Calculations on Na on Ti's site in rhombohedral BaTiO3 (space group R3m) with DD-RSH-CAM yield a distance from the Na atom to its nearest neighbour, O (charge +1) of 2.07 Å, a displacement of the Na atom from the lattice site (charge +1) of 0.22 Å, a distance from the Na atom to its nearest neighbour, O (charge -1) of 2.22 Å, a displacement of the Na atom from the lattice site (charge -1) of 0.21 Å, a distance from the Na atom to its nearest neighbour, O (charge -3) of 2.24 Å and a displacement of the Na atom from the lattice site (charge -3) of 0.19 Å.
Calculations on an interstitial Na atom ($\mathrm{Na_{i}}$) in orthorhombic lead zirconate with DD-RSH-CAM (remark: this charge state isn't settled) yield a distance from the Na atom to its nearest neighbour, O (charge +1) of 2.14 Å, a distance from the Na atom to its nearest neighbour, O (charge 0) of 2.14 Å and a distance from the Na atom to its nearest neighbour, O (charge -1) of 2.16 Å.